Simulation summary

| Crystal | Space group | Case | Functional | Remark | Result | experimental value |
|---|---|---|---|---|---|---|
| GeSe2 | P-3m1 | - | PBE | - | DOS within ~0.2 eV of E$_{F}$ 0.314 states/eV per atom | - |
| orthorhombic WMo$_{2}$ | Fmmm, no. 69 | sheared by +2.4% between the [100] and [001] axes | revPBE | - | DOS within ~0.2 eV of E$_{F}$ 0.582 states/eV per atom; average Fermi velocity 6.996 10⁵ m/s; E(ε) − E(0) 3.441 meV atom⁻¹; σ$_{shear}$ 2.825 GPa | - |
| rhombohedral Ti$_{2}$CN | R$\bar{3}$m, no. 166 | - | PBEsol | - | DOS within ~0.2 eV of E$_{F}$ 0.310 states/eV per atom; average Fermi velocity 6.313 10⁵ m/s | - |
| hexagonal Ir$_{6}$PbGe | P$\bar{6}$m2, no. 187 | - | PBEsol | doubtful | DOS within ~0.2 eV of E$_{F}$ 0.649 states/eV per atom | - |
| 3C-elemental silver | - | - | r2SCAN | - | DOS within ~0.2 eV of E$_{F}$ 0.257 states/eV per atom; average Fermi velocity 14.71 10⁵ m/s | - |
| hexagonal ReSSe | P6$_{3}$mc, no. 186 | at 4 gigapascals | PBEsol | - | DOS within ~0.2 eV of E$_{F}$ 0.702 states/eV per atom | - |
| AuCrS2 | P-3m1 | keeping the AuCrSe2 lattice | r2SCAN | - | DOS within ~0.2 eV of E$_{F}$ 0.164 states/eV per atom; average Fermi velocity 3.292 10⁵ m/s; spin polarisation near the Fermi level 58.01 %; largest single-site spin moment (m$_{max}$) 3.300 μB | - |
| Sc4RuZnGa2 | R-3m | -2.25% uniaxial strain along [0001] | PBE | - | DOS within ~0.2 eV of E$_{F}$ 0.480 states/eV per atom | - |
| orthorhombic Au$_{2}$AgGe | Amm2, no. 38 | - | r2SCAN | - | DOS within ~0.2 eV of E$_{F}$ 0.331 states/eV per atom | - |
| trigonal CdGe$_{2}$SnTe$_{5}$ | P3m1, no. 156 | - | optB88-vdW | - | DOS within ~0.2 eV of E$_{F}$ 0.709 states/eV per atom | - |
| monoclinic RuPdNi$_{2}$Ge$_{4}$ | Pm, no. 6 | (100) biaxial strain, ε = +2.25% | PBE | - | DOS within ~0.2 eV of E$_{F}$ 0.435 states/eV per atom; E(ε) − E(0) 6.324 meV atom⁻¹; direction-averaged in-plane stress σ$_{ip}$ (positive for tension) 3.040 GPa | - |
| SbGaSe2Te | Pm | - | PBE+D3(BJ) | - | DOS within ~0.2 eV of E$_{F}$ 0.316 states/eV per atom | - |
| tetragonal PdPb$_{2}$ | I4/mcm, no. 140 | at 0.5 gigapascals | r2SCAN | - | DOS within ~0.2 eV of E$_{F}$ 0.475 states/eV per atom | - |
| tetragonal Ni$_{3}$Cu$_{2}$Al$_{5}$ | P4/mmm, no. 123 | - | PBEsol | doubtful: the k-mesh, or the interpolation on it, may be too coarse | DOS within ~0.2 eV of E$_{F}$ 0.264 states/eV per atom | - |
| tetragonal Ba$_{2}$RuNbO$_{6}$ | P4/mmm, no. 123 | ε_[110] = +3%, uniaxial | LAK | - | DOS within ~0.2 eV of E$_{F}$ 0.209 states/eV per atom; spin polarisation near the Fermi level -82.06 %; largest single-site spin moment (m$_{max}$) 0.836 μB | - |
| L12 Ni3Fe | Pm-3m | - | optB86b-vdW | - | DOS within ~0.2 eV of E$_{F}$ 0.790 states/eV per atom; spin polarisation near the Fermi level -60.95 %; Voigt–Reuss–Hill shear modulus 100.4 GPa; VRH-averaged elastic modulus E 259.6 GPa; C$_{11}$ 294.9 GPa; C$_{12}$ 165.7 GPa | C11 = 246 GPa (298 K), C12 = 148 GPa (298 K) |
| tetragonal ordered Hf$_{0.5}$Zr$_{0.5}$N | P4/mmm, no. 123 | (001) biaxial strain, ε = +1% | MS2 | - | DOS within ~0.2 eV of E$_{F}$ 0.302 states/eV per atom; average Fermi velocity 10.43 10⁵ m/s; E(ε) − E(0) 4.490 meV atom⁻¹; direction-averaged in-plane stress σ$_{ip}$ (positive for tension) 6.549 GPa | - |
| monoclinic ordered PdSi$_{0.5}$Ge$_{0.5}$ | P2$_{1}$, no. 4 | ε = -3% along [010], all other strain components zero | vdW-DF-cx | - | DOS within ~0.2 eV of E$_{F}$ 0.301 states/eV per atom | - |
| orthorhombic PbSnSbH | Amm2, no. 38 | - | rev-vdW-DF2 | - | DOS within ~0.2 eV of E$_{F}$ 0.401 states/eV per atom; average Fermi velocity 10.05 10⁵ m/s | - |
| monoclinic Co$_{3}$NiC$_{2}$ | Pm, no. 6 | (001) biaxial strain, ε = +1.2% | SCAN | - | DOS within ~0.2 eV of E$_{F}$ 0.567 states/eV per atom | - |
| Ni2Ge | P63/mmc | -1% biaxial strain in the (0001) plane | PBE | - | DOS within ~0.2 eV of E$_{F}$ 0.624 states/eV per atom; E(ε) − E(0) 3.339 meV atom⁻¹; direction-averaged in-plane stress σ$_{ip}$ (positive for tension) -4.148 GPa | - |
| B2 ZrRu | Pm-3m | - | PBE | - | DOS within ~0.2 eV of E$_{F}$ 0.314 states/eV per atom | - |
| monoclinic CdIn$_{2}$SnSb$_{4}$ | Cm, no. 8 | (001) biaxial strain, ε = -0.75% | r2SCAN | doubtful | DOS within ~0.2 eV of E$_{F}$ 0.021 states/eV per atom | - |
| hexagonal TaMoS$_{4}$ | P$\bar{6}$m2, no. 187 | (0001) biaxial strain, ε = -1% | PBE+D3(BJ) | - | DOS within ~0.2 eV of E$_{F}$ 0.385 states/eV per atom; E(ε) − E(0) 3.470 meV atom⁻¹; direction-averaged in-plane stress σ$_{ip}$ (positive for tension) -2.872 GPa | - |